formula  symmetry  theory  Mn–C nearest-neighbor distance [Å]  Mn–Sn nearest-neighbor distance [Å]
Mn$_{3}$SnC  Pm$\bar{3}$m, cubic  r2SCAN  2.05  2.89